Task: estimate the r2SCAN+SOC result for CoAl13Nb12 (space group Cm, #8) (near configuration).
Answer: DOS within ~0.4 eV of E_F 0.556 states/eV per atom

Task: estimate the HSE06+D3 result for a 2D form of ordered Hf0.75Zr0.25S0.5Se1.5 (space group Pm, #6) (layer count 2).
Answer: electron affinity 5.0 eV

Task: estimate the HSE06 hybrid DFT result for Mg_Al in purple plague (AuAl2) (space group Fm-3m, #225) (12.5% Mg doping) (remark: doubtful).
Answer: DOS within ~0.4 eV of E_F 0.334 states/eV per atom

Task: estimate the SevenNet-l3i5 (machine-learned potential) result for ZrBa6O8 (space group Fm-3m, #225).
Answer: formation energy from the elements -2.7 eV per atom

Task: estimate the r2SCAN+D3(BJ) result for bismuth monobromide (BiBr) (space group P-1, #2).
Answer: lattice parameter a 4.246 Å, b-axis length 7.086 Å and cell parameter along the c axis 19.59 Å

Q: What does r2SCAN meta-GGA give for a neutral Si interstitial in PtAl4Si (space group R-3m) (24-atom cell, from the pure elements) (remark: doubtful)?
A: The formation enthalpy is 1.9 eV.

Q: What does optB88-vdW give for Nb2ZrCN2 (space group P-3m1, #164) (remark: doubtful: it includes the strain energy of another functional's geometry)?
A: The formation energy from the elements is -1.3 eV per atom.

Task: estimate the r2SCAN+rVV10 result for Vac_C⁰ (next to 1 C) in yttrium dicarbide (YC2) (space group C2/m, #12) (Y-rich environment, 24 atoms per supercell).
Answer: formation enthalpy 0.4 eV

Task: estimate the DFT-LDA result for ZrCoZn (space group P-62m).
Answer: DOS within ~0.4 eV of E_F 0.837 states/eV per atom

Task: estimate the r2SCAN meta-GGA result for Vac_P⁰ (next to 1 Al and 3 Ga) in ordered Ga0.8Al0.2P0.6Sb0.4 (space group Cm, #8) (30-atom supercell).
Answer: avg. 1NN radial relaxation around the defect (+ outward, − inward) -0.141 Å and greatest distance moved by any host atom 0.565 Å

Q: What does CAM-B3LYP give for Mg3CdZn2O6 (space group Pmm2)?
A: The computed largest eigenvalue gap in the neighborhood of the Fermi level is 5.812 eV and the computed electronic gap between occupied and empty levels is 5.812 eV.

Q: What does DFT (PBEsol) give for Sn3Ge3Se3STe2 (space group Cm, #8)?
A: The mean nearest-neighbour (NN) distance of selenium for a coordination number of 3 is 2.811 Å and the mean nearest-neighbour (NN) distance of sulfur for a coordination number of 3 is 2.675 Å.